Compound	Space group	Case	Functional	Remark	Result
4H-SiC	No. 186	vacancy–O complex (V_Si–O_C), lowest-energy configuration for each charge state	DD-r²SCAN	not checked against measurements	acceptor level (−/0) above E_v 2.16 eV; rate of change with pressure of E_T − E_V for the (0/-1) level 5 meV/GPa; pressure coefficient of the (0/-1) transition level relative to the conduction band, as depth below the CBM -2 meV/GPa
substitutional Rh on the Mo site in freestanding 2H-MoTe2 monolayer	-	-	r²SCAN+rVV10 with spin–orbit coupling	such values missed their lab check	acceptor level (−/0) above E_v 0.83 eV; acceptor level (−/0) below E_c 0.20 eV; ε(0/-1) − E_vac -4.11 eV
tetragonal BaTiO3	-	Na replacing Ba	hybrid DFT (HSE06)	the perfect host is probably unstable at 0 K; the host's gap is unsure; not checked against measurements	transition level (−/+) above E_v 0.61 eV; transition level (−/+) below E_c 2.75 eV
InGaZnO4	P2/m	interstitial F next to interstitial H, with its cations ordered, net spin 2 μB at charge +2 and 1 μB at charge +1	hybrid DFT (HSE06)	the same atoms are lower as another defect	double donor level (+/2+) above E_v 0.05 eV; double donor level (+/2+) below E_c 2.97 eV
hexagonal InN	-	interstitial Ru atom	DD-RSH-CAM + a hydrogenic model with r²SCAN's band mass	an unsure finite-size correction; a lower state may be missing; less sure for a partly filled d or f shell; this method missed its lab check	double donor level (+/2+) above E_v 0.66 eV; double donor level (+/2+) below E_c 0.02 eV; donor level (0/+) above E_v 0.68 eV; donor level (0/+) below E_c 0.00 eV
orthorhombic ZrO2	No. 29	Cu replacing Zr	r²SCAN with HSE06 band edges	less sure for a partly filled d or f shell; the host's gap may be too narrow; this method missed its lab check	triple acceptor level (3−/2−) above E_v 3.71 eV; triple acceptor level (3−/2−) below E_c 1.79 eV
zinc-blende Si0.5Ge0.5	-	interstitial Mn atom, chemically ordered alloy, total spin moment of 4 μ_B in the +1 charge state and 3 μ_B in the 0 charge state	hybrid DFT (HSE06)	the spin is unsure	donor level (0/+) above E_v 0.99 eV; donor level (0/+) below E_c 0.10 eV
Y_i in amorphous Si4O5N2	-	mean over the most stable site of each cell	DD-PBE0 on r²SCAN geometries	not checked against measurements; a learned potential made the glass; an electronic state is unsure	donor level (0/+) above E_v 4.48 eV
monoclinic HfO2	-	interstitial N atom, total magnetic moment 0 μB for q = +1 and 1 μB for q = 0, metastable configuration at q = +1	DFT (r2SCAN)	this method missed its lab check	donor level (0/+) above E_v 1.53 eV; donor level (0/+) below E_c 3.06 eV
cubic diamond (C)	-	As–Al complex (As_C–Al_C), lowest-energy configuration for each charge state	DD-r²SCAN	the pair may not be bound	donor level (0/+) above E_v 1.27 eV; rate of change with pressure of E_T − E_V for the (+1/0) level 9 meV/GPa; pressure coefficient of the (+1/0) transition level relative to the conduction band, as depth below the CBM -4 meV/GPa
cubic Sc2O3	-	H–vacancy complex (H_i–V_Sc), lowest-energy configuration for each charge state	DFT (r2SCAN)	the pair may not be bound; its two charges lie on unlike sites or axes; not checked against measurements	transition level (4−/2−) above E_v 4.34 eV; rate of change with pressure of E_T − E_V for the (-2/-4) level 34 meV/GPa; pressure coefficient of the (-2/-4) transition level relative to the conduction band, as depth below the CBM -25 meV/GPa
monoclinic ordered Ga0.125Al0.875N	No. 8	interstitial Mo atom, alloy with an ordered atomic arrangement	G0W0@r²SCAN + r²SCAN relaxation energies	a lower state may be missing; less sure for a partly filled d or f shell; the host's gap may be too narrow; not converged with the cell's size; not checked against measurements	donor level (0/+) above E_v 3.91 eV